Crystal, System, Method, Remark, Result
gaseous SnFBr, name: bromofluorotin, ωB97M-V//ωB97X-D3(BJ), -, change in the cation's energy on relaxing from the neutral's geometry -0.16 eV; change in the anion's energy on relaxing from the neutral's geometry -0.19 eV
planar-constrained hexagonal h-ZnO with 66.7% of the cations replaced by Mg, "in-plane lattice fixed to that of wurtzite (0001) at +1% biaxial strain, one Mg32Zn16O48 special quasirandom structure", HSE06 on r2SCAN+rVV10 geometries, not checked against measurements, highest filled level relative to the wurtzite film's (aligned at the anions) 0.44 eV; lowest empty level relative to the wurtzite film's (aligned at the anions) 0.63 eV
gas-phase dissociation Al(iPr)Cl2 → Al(iPr)Cl + Cl, -, r2SCAN-D4//ωB97X-D3(BJ), not checked against measurements, bond dissociation energy at 0 K 4.98 eV
the reaction AlH(CH3)2Cl* → AlH(CH3)2* + Cl* on Al-terminated θ-CuAl2(001), -, harmonic transition-state theory on r2SCAN+rVV10//rev-vdW-DF2, the same calculation in rev-vdW-DF2 missed its lab check on barriers, "log10 of the backward rate constant in s⁻¹ (300 °C, per site at unit coverages) 11.9"